PbGe4Se5 (I4/mmm) by PET-OMat-S (machine-learned potential) → wavenumber of the lowest-lying optical phonon at the Brillouin zone centre (negative if imaginary) -109.1 1/cm
ordered Sn0.2Si0.8C (R3m) by PET-MAD-S 1.6 (machine-learned potential) → Hill-averaged shear modulus GH 148.7 GPa, Hill Young's modulus EH 356.0 GPa, single-crystal elastic constant C11 413.5 GPa, single-crystal elastic constant C12 106.0 GPa, single-crystal elastic constant C13 61.24 GPa, single-crystal elastic constant C33 479.1 GPa